pristine Co(0001), ordered monolayer of the carboxylic acid C12H24O2 (R-COOH → RCOO* + ½ H2, R = undecyl), 3.81 molecules per nm², 1 per cell
functional: rev-vdW-DF2
number of gauche bonds in the tails: 0 per cell
mean number of bonds to the surface: 2 per molecule
mean bond length from the molecule's O to the surface's Co: 1.97 Å